First-principles data

MACE-MPA-0+D3(BJ) (machine-learned potential) run on MgZn4O5 (R3m) finished: elastic constant C44 = 35.60 GPa
AM05 run on LaSnRuTiO6 (F-43m) finished: density of states within about 0.2 eV of the Fermi level = 0.400 states/eV per atom, spin polarisation near the Fermi level = -32.53 %, largest spin moment on one atom = 0.505 μB